DFT results

compound & symmetry & functional & surface energy [J/m2] \\
\hline
Mg7Tl2 (0001) & P-31m, no. 162 & DFT-r2SCAN & 0.54 \\
LaFeGe3 (112) & I4mm, no. 107 & DFT-r2SCAN & 1.02 \\